Crystal  Case  Functional  Remark  C_Q(¹⁷O) [MHz]
glassy InGaZnO4  O atom (bonded to 1 In, 1 Ga and 2 Zn; 2.96 Å from the defect) at interstitial H (charge +1; as a hydroxyl; nearest metals Zn at 2.4 Å, Zn at 2.5 Å, Zn at 2.5 Å, In at 2.7 Å and Ga at 2.9 Å)  HSE06 on r2SCAN geometries  such values missed their lab check; a learned potential made the glass  3.28